Computed values

We ran r²SCAN on an O atom (bonded to 1 In and 2 Ga; 3.84 Å from the defect) at an O vacancy (charge 0; the missing O was bonded to 2 In and 1 Ga; nearest metals Ga at 1.6 Å, In at 1.7 Å, In at 2.5 Å, In at 3.5 Å and In at 3.5 Å) in amorphous InGaZnO4 (cooled at 270 K/ps) (remark: not checked against measurements; a learned potential made the glass; with the core hole its sign may differ) and found that its initial-state O 1s binding energy relative to the average for oxygen in the defect-free film is 0.01 eV and its initial-state chemical shift of the O 1s XPS binding energy from the same atom's defect-free value is -0.08 eV.